r2SCAN meta-GGA run on HfZr5O6 (P-62m) finished: isotropic shear modulus μ (Hill approximation) = 129.4 GPa, Hill-averaged Young's modulus = 322.3 GPa, C11 = 367.2 GPa, C12 = 111.5 GPa, C13 = 139.8 GPa, C33 = 386.2 GPa
r2SCAN meta-GGA run on SiO2 (I41/amd), started as anatase finished: low-frequency dielectric constant = 8.9; vs measured: SiO2 (amorphous, quartz glass): static permittivity 3.8
DFT (PBEsol) run on Sc2AlCo3 (R-3m) finished: bulk modulus K = 150 GPa
vdW-DF2 run on trigonal FrCu3S2 (P-3m1) (remark: doubtful: it relaxed to a cell whose proportions differ from the given one's by over 8%) finished: bulk modulus K = 14 GPa